Computed values

[RPBE//rev-vdW-DF2] the reaction HCOOH* → CHOH* + O* on Mo(110) precovered with 3.6 PF3 per nm², 1.12 nm² cell (remark: any barrier to entering the layer is left out): energy of the activated complex relative to the reactant in the gas phase = -0.38 eV
[r2SCAN+rVV10//rev-vdW-DF2] the reaction SiH4* → SiH3* + H* on Ru(0001) precovered with 11.8 F per nm², 1.02 nm² cell (remark: the same calculation in rev-vdW-DF2 missed its lab check on clean surfaces' barriers; the barrier may be too high, as the path starts above the reactants' lowest state; the layer rearranges into a higher form than its reference, and a lower one may exist; a lower path, on which other bonds change too, may exist; the barrier may be too low, as DFT didn't follow the whole path; any barrier to entering the layer is left out): energy of the activated complex relative to the reactant in the gas phase = -0.49 eV
[RPBE//rev-vdW-DF2] reaction AlH3(N(CH3)3)* → AlH3* + N(CH3)3* on Ir(111) precovered with 1.9 hfac per nm², 1.61 nm² cell, hfac: hexafluoroacetylacetonate (remark: the barrier may be too high, as the path starts above the reactants' lowest state; only an estimate, as no saddle converged; further bonds break past the saddle): energy of the activated complex relative to the reactant in the gas phase = -0.63 eV
[r2SCAN+rVV10//rev-vdW-DF2] the reaction AlH3(N(CH3)3)* → AlH2(N(CH3)3)* + H* on Rh(111) precovered with 6.0 Cl per nm², 1.01 nm² cell (remark: the same calculation in rev-vdW-DF2 missed its lab check on clean surfaces' barriers; the saddle has no imaginary mode on a rigid slab; the saddle is mainly another motion than the bond's breaking; the slab's lower magnetic state isn't used): energy of the activated complex relative to the reactant in the gas phase = -4.02 eV, change in transition-state energy from the clean surface, with both energies relative to the gas = 0.58 eV